- am-Al2O3 with a surface OH concentration of 7.2 per nm², surface O atom (bonded to 2 Al, and to C of the adsorbate; 0.9 Å below the adsorbate-free surface's top heavy atom) beside reacted CH2 (turned into CH3 (with H from the slab, on O)), at a coverage of 0.90/nm²: r2SCAN+rVV10 (remark: one small patch, and a learned potential made the glass; the surface is metastable, as it has a lower form; other products may be lower) minimum O–Al bond length 1.82 angstrom, d_max(O–Al) 1.89 angstrom, interatomic distance of the O-C bond (substrate to adsorbate) 1.43 angstrom